Calculations on tetragonal Li2MnOS [#123] with r²SCAN yield an energy of formation of -1.66 eV/atom. Calculations on monoclinic rubidium vanadium oxide (Rb6V11O28) [#6] with r2SCAN+U yield an energy of formation of -2.43 eV/atom. Calculations on trigonal Na2Al2O(BO3)2 [#149] with r2SCAN+U yield an energy of formation of -2.85 eV/atom. Calculations on Mo2Mn3Al [P63/mmc] with r²SCAN yield an energy of formation of -0.03 eV/atom. Calculations on monoclinic Ho2(BF4)3F3 [#5] with HSE yield an energy of formation of -3.46 eV/atom. Calculations on tetragonal lanthanum ruthenium phosphide (LaRu2P2) [#139] with GGA-PBE yield an energy of formation of -1.05 eV/atom. With GGA-PBE, we obtain for trigonal Eu4O3Cl2 [#164] an energy of formation of -2.67 eV/atom. Calculations on rhombohedral LiY3As2Se2 [#166] with HSE yield an energy of formation of -1.84 eV/atom. Calculations on EuCoC2 [Amm2] with r²SCAN yield an energy of formation of -0.18 eV/atom. Calculations on BaCuN [I4/mmm] with r²SCAN yield an energy of formation of -0.47 eV/atom. Calculations on tetragonal nickel palladium telluride (NiPdTe) [#129] with r2SCAN+rVV10 yield an energy of formation of -0.18 eV/atom. With r²SCAN, we obtain for orthorhombic FeAlO2(OH)2 [#43] an energy of formation of -1.92 eV/atom. With r²SCAN, we obtain for cubic intermetallic MgMnNiGa [#216] an energy of formation of -0.17 eV/atom. With r²SCAN, we obtain for hexagonal TlNb6Te3S5 [#174] an energy of formation of -0.95 eV/atom. Calculations on rhombohedral tantalum vanadium fluoride (TaVF7) [#146] with r2SCAN+U yield an energy of formation of -3.33 eV/atom. With r²SCAN, we obtain for cubic KSbO3 [#199] an energy of formation of -1.66 eV/atom. Calculations on trigonal calcium copper selenide (CaCu2Se2) [#164] with r2SCANh yield an energy of formation of -1.05 eV/atom. In experiments on MnAs (P63/mmc), the formation enthalpy is -14 kcal/mol (298 K). Calculations on orthorhombic manganese arsenide (MnAs) [#62] with GGA-PBE yield an energy of formation of -0.24 eV/atom. Calculations on Tl3InS4 [P-3m1] with r2SCAN+rVV10 yield an energy of formation of -0.52 eV/atom. In the lab, Na2ZrCl6 (P-3m1) shows a formation enthalpy of -1835 kJ/mol (298 K). Calculations on trigonal sodium zirconium chloride (Na2ZrCl6) [#150] with r²SCAN yield an energy of formation of -2.14 eV/atom. With r2SCAN+U, we obtain for monoclinic lithium barium manganese oxide (LiBaMnO3) [#12] an energy of formation of -2.20 eV/atom. Calculations on rhombohedral strontium cadmium iodide (SrCd2I6) [#166] with HSE06+D3 yield an energy of formation of -1.06 eV/atom. Calculations on monoclinic CsCr3Se3S2 [#11] with GGA-PBE yield an energy of formation of -0.76 eV/atom. With GGA-PBE, we obtain for orthorhombic intermetallic MgGa4 [#65] an energy of formation of -0.06 eV/atom. With r²SCAN, we obtain for cubic manganese cobalt germanide (Mn3Co4Ge) [#229] an energy of formation of -0.18 eV/atom. Calculations on tetragonal barium manganese tantalum oxide (Ba2MnTaO6) [#139] with r2SCAN+U yield an energy of formation of -3.08 eV/atom. With r2SCAN+U, we obtain for rhombohedral Mn3Si2F6 [#166] an energy of formation of -2.08 eV/atom. Calculations on monoclinic SrPdB2O5 [#5] with r²SCAN yield an energy of formation of -2.28 eV/atom. Calculations on tetragonal K6AgO2Cl [#123] with HSE yield an energy of formation of -0.97 eV/atom. With vdW-DF3-opt2, we obtain for tetragonal PbBiS2F [#129] an energy of formation of -1.07 eV/atom. With r2SCAN+rVV10, we obtain for orthorhombic cesium silver zirconium telluride (CsAgZrTe3) [#63] an energy of formation of -0.95 eV/atom. With r2SCAN+rVV10, we obtain for monoclinic RuTcI4Cl2 [#12] an energy of formation of -0.43 eV/atom.